GaCl3 adsorbed on a full inhibitor layer of aniline (bound by aniline + OH* → C6H6N* + H2O; 4.2 per nm²), less one molecule per cell, on a-HfO₂ (6.7 OH/nm²) (supercell area of 1.19 nm²) was studied in rev-vdW-DF2//r2SCAN+rVV10 (remark: not checked against measurements; one patch of a glass that a learned potential made), where its molecular adsorption energy (negative if bound) equals -1.00 eV.